Simulation summary

Ti5O9 (space group P-1) / r²SCAN / formation energy from the elements: -3.28 eV per atom; vs experiment: formation enthalpy -4319.5 kJ/mol, or -3.1978 eV/atom (298 K)
MgNiO3 (space group Pnma) / r2SCAN-L (remark: doubtful: it includes the strain energy of another functional's geometry) / formation energy from the elements: -1.65 eV per atom
Cs₂TlCl₅ (space group I4mm) / r2SCAN+SOC (remark: doubtful: it includes the strain energy of another functional's geometry) / formation energy from the elements: -1.63 eV per atom
CaPbSn2TeS3 (space group C2/m) / r²SCAN / formation energy from the elements: -0.81 eV per atom